MnAgTl2Te4 [I-42m] was studied in GAM, where its mean atomic volume equals 40.1 Å³ per atom.

AgF$_2$H [R$\bar{3}$m] was studied in WC, where its mean atomic volume equals 13.9 Å³ per atom.

Within HSE06, ZnCu2Ag [P4/mmm] is found to have a mean atomic volume of 14.0 Å³ per atom.

Hg4ZnSeTe4 [I-4m2] (-1% biaxial strain in the (001) plane) was studied in SOGGA, where its mean atomic volume equals 31.4 Å³ per atom.